Computed values

Q: What does r²SCAN+rVV10 give for a gain peak (mostly the N-H stretch of hydrogen-bonded NH2 bonded to Hf and Si) in the infrared difference spectrum (after less before, reacting groups only, field normal to the surface, 20 cm-1 line width) of the step N-HfCl2(NH2)* + NH3 → N-HfCl(NH2)2* + HCl (earlier: HfCl4 binds at N-H and loses Cl as HCl, then NH3 replaces the grafted group's Cl with NH2, releasing HCl) on β-phase Si₃N₄ (0001) surface with areal densities of 6.0 NH₂/nm² and 6.0 NH/nm² (A_cell = 1.5 nm²) (remark: such values missed their lab check in r2SCAN+rVV10; the product may have lower forms)?
A: The harmonic frequency is 3171 cm-1.

Task: estimate the r2SCAN result for a Zn atom (bonded to 4 O; 3.51 Å from the defect) at an O vacancy (charge +2; the missing O was bonded to 4 Zn; nearest metals Zn at 1.9 Å, Zn at 2.2 Å, Zn at 2.5 Å, Zn at 2.5 Å and Zn at 3.3 Å) in indium zinc oxide (amorphous, 1 In per 5 Zn) (remark: not checked against measurements; a learned potential made the glass; without the cell's charged background, about 0.2 eV higher per unit of positive charge; with the core hole its sign may differ).
Answer: initial-state ΔBE(Zn 1s) vs. the Zn mean in the defect-free film 0.12 eV and ΔEB(Zn 1s, initial state) with respect to the same site in the defect-free cell -0.01 eV

Task: estimate the ωB97M-V/SMD//B3LYP-D4 result for the second transition state in the aqueous cleavage of the Sn-O bond of SnF3-OSn(OH)3 (a cluster model of SnO2) by HF (3 further explicit waters, etchant at 1 mol/L, a path on which the metal first binds the new group; at this point: Sn-O breaks).
Answer: IAO-derived charge of the tin center 2.17 e and IAO charge on the leaving O -0.93 e

Task: estimate the ωB97M-V//ωB97X-D3(BJ) result for gas-phase ligand exchange between MoHF₅ and SiH₄ to form MoH₂F₄ and SiH₃F (remark: not checked against measurements; a lower saddle may exist).
Answer: ΔH‡ (298 K, singlet path, vs. separated reactants) 56.2 kJ/mol

Q: What does optB86b-vdW on r²SCAN geometries give for Re solute in IrO₂ (iridium(IV) oxide) [P4₂/mnm] (chemical-potential range limited by precipitation of the pure elements or by vacancies forming spontaneously, without other compounds as competing phases) (remark: the same calculation in r2SCAN missed its lab check; this route is in doubt)?
A: The Q (V_Ir mechanism, equilibrium, Ir-rich, from the most stable site) is 6.89 eV and the equilibrium Ea for Ir-vacancy-assisted diffusion from the ground-state site, O-rich is 4.05 eV.

Task: estimate the r²SCAN+rVV10//rev-vdW-DF2 result for the reaction SiCl4* → SiCl3* + Cl* on Si-terminated IrSi(011) (axes b < a < c) precovered with 10.2 P per nm² (1.57 nm² cell) (remark: the same calculation in rev-vdW-DF2 missed its lab check on clean surfaces' barriers; DFT didn't follow the whole path).
Answer: activation barrier relative to the adsorbed reactant 0.74 eV and ETS − E(gas-phase reactant) 0.36 eV

Q: What does RPA@PBEsol//r²SCAN+rVV10 give for the reaction HBr(g) → HBr(surface, split or whole) on SrTiO₃(001) (tetragonal, SrO-terminated), bare before adsorption of 5.0 HBr per nm² (A = 1.21 nm² per surface cell) (remark: not checked against measurements; a rebuilt layer, which a real surface needn't reach)?
A: The avg. reaction energy, zero to current coverage is -2.10 eV.

Q: What does r²SCAN + T-matrix and Boltzmann transport give for a lanthanum-for-carbon substitution (La_C) in 4H-carborundum (4H polytype, off-center La on the hexagonal C site, charge state +3, free-carrier scattering neglected, defect concentration 1×10²⁰ cm⁻³, directionally averaged) (remark: this method missed its lab check on dopants that give free carriers; the defect's scattering is probably a little low)?
A: The 200 K lattice thermal conductivity is 142 W/mK, the 400 K lattice thermal conductivity is 81.5 W/mK and the 600 K lattice thermal conductivity is 62.3 W/mK.

Q: What does r²SCAN+rVV10 with HSE06 band edges give for an argon interstitial defect (Arᵢ) in monoclinic diarsenic triselenide (under the most favourable growth conditions for the dopant, Δμ_Ar = 0 eV relative to the elemental phase) (remark: a lower state may be missing; the guest may have taken a host atom's site; not converged with the cell's size; not checked against measurements)?
A: The charge-state +2 formation energy (EF at the VB maximum) is 1.11 eV.

Task: estimate the rev-vdW-DF2 result for BN (boron nitride) [P6₃/mmc] (layered hexagonal, tensile strain along [21̄1̄0], remaining stress components relaxed to zero) (remark: past the first instability in r2SCAN+rVV10).
Answer: true axial stress σt under 25% tensile strain 106.5 GPa, true axial stress σt under 27.5% tensile strain 108.9 GPa, true axial stress σt under 30% tensile strain 110.3 GPa, true axial stress σt under 31.2% tensile strain 111.2 GPa, true axial stress σt under 32.5% tensile strain 111.1 GPa and true axial stress σt under 35% tensile strain 112.1 GPa

Q: What does harmonic transition-state theory on r²SCAN+rVV10//rev-vdW-DF2 give for the reaction cyclo[CH(SiI2)CHCHCHCH]* → (Cp)* + SiI2* on Si/Ti-terminated Ti5Si3(0001) (remark: the same calculation in rev-vdW-DF2 missed its lab check on barriers; the surface itself rearranges; run without spin, with rev-vdW-DF2's change with spin added; the program warned about an electronic state)?
A: The log10 kf(200 °C) in s⁻¹ is 3.4, the log10 kf(300 °C) in s⁻¹ is 5.1 and the log10 kf(400 °C) in s⁻¹ is 6.3.

Task: estimate the HISS result for Mn replacing Y in cubic O3Y2 [Ia-3] (Y site with 6 O ligands, mean bond length 2.28 Å, net spin moment 4 μB when the charge is 0 and 5 μB when it is -1) (remark: the host also self-traps holes; such values missed their lab check).
Answer: vertical emission energy for recombination of a valence band hole with the defect in charge state -1 1.23 eV and vertical optical ionization energy, hole to the valence band, initial charge state 0 5.07 eV